DFT results

Q: What does DFT (PBEsol) give for PdSrBr$_6$ [R$\bar{3}$]?
A: The minimum optical phonon frequency ω$_{min}$ at the Γ point (imaginary modes negative) is 47.74 cm-1.

Task: estimate the HISS result for LaNiO2 [P4/mmm] (+0.8% uniaxial strain along [001]).
Answer: theoretical band-gap energy 0.00 eV

Task: estimate the HSE06 hybrid DFT result for CdZn3Te4 [I-42m].
Answer: theoretical band-gap energy 1.93 eV

Q: What does HSE06+D3(BJ) give for C$_4$H$_6$N$_4$O$_3$S$_2$ [P$\bar{1}$] (at 2 GPa) (remark: doubtful: the cell isn't fully relaxed)?
A: The theoretical band-gap energy is 4.33 eV.